Simulation summary

We ran DFT-r2SCAN on gadolinium vanadate (GdVO₄) (No. 141) and found that its formation energy per atom is -3.25 eV/atom.